First-principles data

HfRhNiZn [I-4m2]
functional: DFT-LDA
volume: 13.8 Å³ per atom

Sr3Ga2O6 [I4/mmm, No. 139]
functional: DFT-LDA
volume: 13.1 Å³ per atom

TaW5 [P-3m1]
functional: LAK
volume: 16.8 Å³ per atom

ordered HgS0.8Te0.2 [I-4m2, No. 119]
functional: Stillinger-Weber (force field)
volume: 26.6 Å³ per atom

TaAu2 [P6/mmm, No. 191]
functional: PET-MAD-S 1.6 (machine-learned potential)
volume: 17.1 Å³ per atom

RbK2ReO4 [I-4, No. 82], (001) plane strained biaxially by -1.6%
functional: r²SCAN
volume: 19.2 Å³ per atom

Li2MgCdSb2 [P-4m2]
functional: DFT-LDA
volume: 23.0 Å³ per atom

Rb2CdO2 [I4/mmm]
functional: DFT-LDA
volume: 22.2 Å³ per atom

CaZn5Te6 [P3m1, No. 156]
functional: GGA-PBEsol
volume: 29.9 Å³ per atom

R-13 (CClF3) [Cmc21, No. 36], at 2 GPa
functional: MACE-MPA-0+D3(BJ) (machine-learned potential)
volume: 14.4 Å³ per atom

InGa2AlP4 [Cm, No. 8]
functional: PET-OMAD-S (machine-learned potential)
volume: 21.4 Å³ per atom

ordered Mg0.5Zn0.5O [P4/mmm, No. 123]
functional: r²SCAN
volume: 9.5 Å³ per atom

RuPt [P-6m2, No. 187]
functional: DFT-LDA
volume: 14.0 Å³ per atom

Nb3Co2Cu [P-3m1, No. 164], [11-20] axis strained uniaxially by -1%
functional: HSE
volume: 14.0 Å³ per atom

BaFe2PAs [Fmm2, No. 42]
functional: PET-OMat-S (machine-learned potential)
volume: 19.2 Å³ per atom

ScAgF4 [P4/mmm]
functional: GGA-PBEsol
volume: 12.5 Å³ per atom